Calculated properties

Calculations on SrRhIrO<sub>6</sub> [P312] with r2SCAN yield a d ln μ/d ln V of the magnetic moment μ of 0.57 and a bulk modulus of 93.0 GPa. Calculations on La2SbSe5 [Pbam] with r2SCAN+rVV10 yield a DOS at the Fermi level (SOC included) of 0.28 per eV per atom. With r2SCAN, we obtain for Ca<sub>3</sub>Ni<sub>6</sub>Sb<sub>5</sub> [Pmmn] a Fermi-level density of states of 0.59 per eV per atom. Calculations on Ti<sub>5</sub>CuZn<sub>2</sub> [I4/mmm] with r2SCAN yield a volume of 15.6 Å^3/atom. With r2SCAN+U, we obtain for SrLaFeVO6 [P1] an electron effective mass at 6° from the a axis of 1.9 mₑ, an electron effective mass at 7° from the b axis of 2.4 mₑ and an effective electron mass along c* of 12 mₑ. Calculations on InSbO4 [P21/c] with r2SCAN yield a G of 77.7 GPa, an E of 203 GPa, a ν of 0.31, a volumetric mass density of 6.94 g/cm3, a bulk modulus of 177 GPa and a universal anisotropy index A^U of 0.37. In the lab, InSbO4 (monoclinic) shows a density of 6.89 g/cm³. With r2SCAN, we obtain for Ca<sub>3</sub>Co<sub>4</sub>Ge<sub>4</sub> [I-43m] a G of 47.5 GPa, an E of 119 GPa, a ν of 0.26, a volumetric mass density of 5.58 g/cm3, a bulk modulus of 81.8 GPa and a universal anisotropy index A^U of 0.08. With r2SCAN, we obtain for SrCu<sub>2</sub>Sn<sub>2</sub> [C2/m] a wavelength of the reflectance dip of 700 nm and a reflectance R(λ<sub>dip</sub>) of 45 %. With r2SCAN, we obtain for Ta2Nb3Au [P4/mmm] an electric field gradient V<sub>zz</sub> at Ta of 9.31 ×10²¹ V/m², a Ta-site field-gradient asymmetry parameter of 0.00, a Ta NQCC (absolute value) of 713 MHz and a highest-frequency Ta NQR line of 153 MHz. Calculations on CsTlCO<sub>3</sub> [C2/m] with r2SCAN shifted to the HSE06 gap yield a direct absorption onset at α = 1 μm⁻¹ of 4.19 eV, a computed absorption onset relative to the band gap of 0.04 eV, a direct absorption onset at α = 10 μm⁻¹ of 4.96 eV, a linear absorption coefficient (direct transitions, 589 nm) of 0.00 per μm and a η<sub>max</sub> of an ideal 0.5 μm thick solar cell (direct transitions only) of 0.0 %. With r2SCAN, we obtain for Fe<sub>5</sub>CoGe<sub>6</sub> [P2/m] a 4p-projected electron count per Ge site in the occupied bands of 2.9 and a centre of gravity of the occupied Ge 4p states with respect to the Fermi energy of -4.10 eV. Calculations on Al<sub>5</sub>Si [Cm] with r2SCAN yield a ⟨q<sub>Bader</sub>⟩(Al) of 0.28 e and a ⟨q<sub>Bader</sub>⟩(Si) of -1.39 e. Calculations on SrCaFeSnO<sub>6</sub> [F-43m] with r2SCAN+U yield a d ln μ/d ln V of the magnetic moment μ of 0.31 and a bulk modulus of 163 GPa. With r2SCAN, we obtain for CrPd<sub>15</sub>Sb<sub>4</sub> [P4/mmm] a 5p-projected electron count per Sb site in the occupied bands of 3.0 and a centre of gravity of the occupied Sb 5p states with respect to the Fermi energy of -5.04 eV. Calculations on Y<sub>2</sub>IrSn [P4/mmm] with r2SCAN yield a σ<sub>abs</sub>/V for a small spherical nanoparticle in water at λ = 400–700 nm of 16 μm²/μm³ and a σ<sub>abs</sub>/V for a small spherical nanoparticle in water at λ = 700–1350 nm of 4.9 μm²/μm³. Calculations on AcFe<sub>3</sub>(BO<sub>3</sub>)<sub>4</sub> [R32] with r2SCAN+U yield a ⟨V<sub>Bader</sub>⟩(Fe) of 7.7 Å^3, a ⟨V<sub>Bader</sub>⟩(Ac) of 20.2 Å^3, a ⟨V<sub>Bader</sub>⟩(B) of 1.5 Å^3 and a ⟨V<sub>Bader</sub>⟩(O) of 13.4 Å^3. With HSE06, we obtain for Sc6PuO12 [R-3] a computed E<sub>g</sub>^dir of 2.80 eV. With r2SCAN, we obtain for ZrTi<sub>2</sub>N<sub>4</sub> [Cmcm] a plasma frequency ω<sub>p</sub> of 1.26 eV, a r.m.s. Fermi speed of 3.20 ×10⁵ m/s, a resistivity–mean free path product (ρλ) of 103 ×10⁻¹⁶ Ω m², a ħω_p,min of 1.01 eV, a max. plasma freq. of 1.50 eV and a ρλ product along the best axis of 68.1 ×10⁻¹⁶ Ω m². Calculations on TiMnAl<sub>2</sub> [P4/mmm] with r2SCAN yield a volume of 15.2 Å^3/atom. Calculations on Ra<sub>2</sub>H<sub>3</sub>Cl [P-3m1] with r2SCAN yield an E(VB) − E(VB−1) of 2.15 eV. Calculations on Tl<sub>2</sub>TaSCl<sub>5</sub> [I4mm] with r2SCAN+rVV10 yield a formation energy from the elements of -1.42 eV/atom. Calculations on NbPd<sub>4</sub>Zn<sub>5</sub> [P4/mmm] with r2SCAN (remark: metallic, and in good metals electrons carry most of the heat) yield a K/μ of 3.16, a speed of sound (longitudinal) of 4.81 km s⁻¹, a transverse acoustic velocity of 2.27 km s⁻¹, an average acoustic velocity of 2.55 km s⁻¹, a θ<sub>D</sub> of 313 K and a κ<sub>ph</sub>,min of 0.88 W/m-K. With r2SCAN, we obtain for Ca3Al11 [Immm] a σ<sub>abs</sub>/V for a small spherical nanoparticle in water at λ = 400–700 nm of 9.5 μm²/μm³ and a σ<sub>abs</sub>/V for a small spherical nanoparticle in water at λ = 700–1350 nm of 4.2 μm²/μm³. With r2SCAN, we obtain for Hf<sub>4</sub>Co<sub>7</sub>Si<sub>6</sub> [Im-3m] a computed band gap with SOC of 0.00 eV.